{"formula": "KBaSrO6I", "sg": "R3", "xc": "PBEsol", "remark": "without LO-TO splitting", "highest Γ-point phonon frequency [1/cm]": 665}